According to r²SCAN ΔSCF on r²SCAN+rVV10 geometries, a Pt atom (in C9H15Pt; bonded to 8 C) of the adsorbed product of the step Pt(MeCp)Me3 → C9H15Pt* + H* (Pt(MeCp)Me3 dissociates at a C-H bond of the ring's methyl) on bare Pt(111) surface (coverage 0.94 per nm²) (remark: not checked against measurements; the program warned about the relaxation's electronic state; the product may have lower forms; less sure for a transition metal in a compound) has an initial-state part of the Pt 4f7/2 shift (relative to Pt bonded to 8 C in gaseous Pt(MeCp)Me3, after adding the adsorbate-free surface's work function) of 2.34 eV.

At the r²SCAN+rVV10 level, the reaction N-GaMe2* + NH3 + NH3 → N-GaMe(NH2)* + CH4 + NH3 (co-reactant's ligand exchange; following N-H* + GaMe3 → N-GaMe2* + CH4; the grafted Ga is bonded to one N and one NH2 of the surface) on β-Si3N4(0001) terminated with 6.0 NH2 and 6.0 NH groups per nm² (1.50 nm² cell) (remark: not checked against measurements) shows a co-adsorption energy of both molecules before reaction (negative if bound) of -0.86 eV, a reaction energy (from the separated reactants to the separated products, at the best site found) of -0.89 eV and a reaction energy (from the separated reactants to the adsorbed products, before desorption) of -0.90 eV.

According to r²SCAN on HSE06 geometries, the complex formed by S on the O site and Ti on the Hf site in monoclinic HfO2 (P21/c) (charge +1, spin 1/2, on the O site with 3 Hf at a mean 2.08 Å, about C1 symmetry, nucleus: O with 2 Hf at 2.06 to 2.09 Å, 1 Ti at 2.19 Å and 1 S at 2.27 Å, 2.27 Å from the atom with the most spin) (remark: this charge is never the stable one; in a test radical the isotropic part was over 25% off the all-electron value) has an isotropic ¹⁷O hyperfine coupling a of -74.6 MHz and an axial ¹⁷O hyperfine coupling b (A∥ = a + 2b) of -50.0 MHz.

At the r2SCAN meta-GGA level, Rh diffusion by exchange with a vacancy in Re (P63/mmc) (on Re's site, paired with a vacancy of Re) (remark: not checked against measurements) shows a migration barrier (in all three dimensions) of 2.10 eV, a top of the highest hop in which the guest moves (above the lowest guest-vacancy pair) of 2.10 eV and a solute-vacancy binding energy (positive if they attract) of 0.05 eV.

At the transition-state theory on RPBE//r²SCAN+rVV10 level, the reaction F* + BF2* → BF3 (ligand's removal by a reducing agent's fragment; following BF3 → BF2* + F*; the grafted B is bonded to three Ta of the surface) on pristine Ta(110) surface (1.23 nm² cell) (remark: not checked against measurements) shows a log10 of the rate constant of crossing the barrier in s⁻¹ (100 °C) of 3.4, a log10 of the rate constant of crossing the barrier in s⁻¹ (200 °C) of 5.3, a log10 of the rate constant of crossing the barrier in s⁻¹ (300 °C) of 6.4 and a log10 of the rate constant of crossing the barrier in s⁻¹ (400 °C) of 7.3.

At the r2SCAN meta-GGA level, an O atom (bonded to 3 Ga at 1.86 to 2.03 Å) in a-Ga-Zn-O (cation ratio Ga:Zn = 1:1) (defect-free, quenched sample 8) (remark: such values missed their lab check; a learned potential made the glass; the sign means little, as η is near 1) shows a quadrupole coupling C_Q of ¹⁷O of 5.03 MHz and a field-gradient asymmetry η of 0.93.

At the harmonic transition-state theory on RPBE//rev-vdW-DF2 level, HCHO(ads) → HCO(ads) + H(ads) on acetylacetonate-covered Mo(110) (2.3 ligands/nm²) (1.75 nm² cell, acac: acetylacetonate) (remark: the layer rearranges into a higher form than its reference, and a lower one may exist; the layer has a lower arrangement that the search missed) shows a log10 of the backward rate constant in s⁻¹ (300 °C, per site at unit coverages) of 7.9.

According to one-shot HSE06 on r²SCAN+rVV10 orbitals and geometries, a free-standing (110) film of 6 cation layers cut from rutile (P42/mnm) GeO2 (2×1 cell, bare, doped with 2 La for Ge and 1 O vacancy per 36 Å² cell, dopants in the outermost cation layer) (remark: not checked against measurements; the k-mesh can miss a band edge) has an ionisation energy (face near the dopants) of 5.51 eV, an ionisation energy (far face) of 9.07 eV, an electron affinity (face near the dopants) of 2.11 eV, an electron affinity (far face) of 5.67 eV and a calculated band gap (counting any surface states) of 3.40 eV.

According to HSE06 hybrid DFT, the complex formed by C on the B site and S on the N site in zincblende BN (charge +1, spin 1/2, about C3v symmetry, nucleus: C with 3 N at 1.46 Å and 1 S at 1.99 Å, part of the defect and with the most spin) has a principal ¹³C hyperfine value (smallest in size) of 49.2 MHz, a principal ¹³C hyperfine value (middle in size) of 49.2 MHz, a principal ¹³C hyperfine value (largest in size) of 247 MHz and a core-polarization part of the isotropic ¹³C hyperfine coupling of -82.2 MHz.

At the PBEsol ΔSCF on r²SCAN+rVV10 geometries level, a Cl atom (bonded to Si; accepting 2 H bonds from O; one of 2 alike) of intact adsorbed SiH2Cl2 on AlN(0001), with OH on three in four of the top Al atoms and H2O on the rest (coverage 1.00 per nm²) (remark: its lab check passed, but had no case like this; the slab has an unscreened polarization field; the surface is metastable, as it has a lower form; the slab's own field lowers the top's lines by roughly 0.55 eV against the substrate's; at best metastable, as a reacted form is lower; a bond of the surface opens) shows a core-level Cl 2p3/2 binding energy (from the vacuum level of the adsorbate-free surface, calibrated to one measured line) of 203.24 eV.

At the r2SCAN meta-GGA level, Si on Ga's site next to Zn on Ga's site in wurtzite GaN (P63mc) (charge 0, C1 symmetry, local vibrational mode: the 2nd highest of 8, mainly a stretch of N-Si) (remark: may lie within the host's longitudinal optical band) shows an isotope shift of the harmonic wavenumber (³⁰Si in place of ²⁸Si at the defect's Si) of -5.7 cm-1 and an isotope shift of the harmonic wavenumber (¹⁵N in place of ¹⁴N at an N 1.79 Å from the defect's Si) of -13.9 cm-1.

According to TASK on r²SCAN geometries, Zn2SnO4 (P4122), with 6.25% of O replaced by F (3.1 × 10^21 cm^-3) (periodic array of neutral dopants, site beside 3 Zn and 1 Sn, at the undoped r2SCAN lattice, site symmetry 1, no spin-orbit coupling) (remark: the same calculation in HSE06 missed its lab check; another form is close in energy, and other methods may prefer it; the Fermi level is uncertain) has a Fermi level above the valence band edge of 4.350 eV and a rise of the absorption edge of 1.456 eV.